Calculated properties

Ta₇Nb₉ (Pm3̄m, #221), neutral Ta-site vacancy (V_Ta) (site 2 of 3), supercell of 32 atoms by HSE06 => near-Fermi-level density of states (DOS, window half-width ≈ 0.4 eV) 0.969 states/eV per atom
RuNi₃Si₄ (R3, #146), neutral interstitial O (Oᵢ), 32-atom simulation cell, with respect to the elemental phases by r2SCAN => defect formation enthalpy ΔHf -0.66 eV
La₂PtPdP₂ (P6̄m2, #187), neutral interstitial Ar (Arᵢ), supercell of 24 atoms by r2SCAN => near-Fermi-level density of states (DOS, window half-width ≈ 0.4 eV) 0.295 states/eV per atom
RbGeSbBr6 (P312), neutral Br vacancy, 27-atom cell by LDA => total spin moment per cell 1 Bohr magnetons, largest on-site spin moment 0.249 Bohr magnetons